First-principles data

Q: What does r2SCAN+rVV10 give for Ta3S2 in Aem2, #39?
A: The K_0 is 137 GPa.

Task: estimate the r2SCANh result for YBi16Mg7O48 in Fmmm (no spin).
Answer: calculated bandgap energy 0.00 eV

Q: What does r2SCAN+rVV10 give for Hg8Cd7MoTe8S8 in P1?
A: The maximum local moment m_max is 1.01 μB and the magnetization is 0.02 T.

Task: estimate the r2SCAN+D4 result for Li2Te2O5 in P21/c.
Answer: heat of formation -1.57 eV per atom

Q: What does RPBE give for the (110) surface plane of ferrite (Fe)?
A: The DFT (RPBE) adsorption energy for O* is -0.719 eV.

Task: estimate the the study of a defect (r2SCAN, against HSE06's band edges, with one trapped carrier's self-interaction removed) result for Be at an interstitial site in Y3Ga5O12 in Ia-3d, #230.
Answer: defect formation energy (DFE) with E_F at the center of the band gap, under defect-favoring growth conditions 0.69 eV and midgap interstitial formation energy E_form relative to the elemental phase -1.62 eV

Q: What does r2SCAN meta-GGA give for CeRh4B4 in P42/nmc, #137?
A: The mass density is 9.26 g/cc, the energy above the convex hull of competing phases is 51 meV per atom, the cohesive energy is 6.21 eV per atom and the density of states at the Fermi level is 0.61 per eV per atom.

Task: estimate the r2SCAN meta-GGA result for Ba9In4 in I4/m, #87.
Answer: atomic volume 46.0 A^3/atom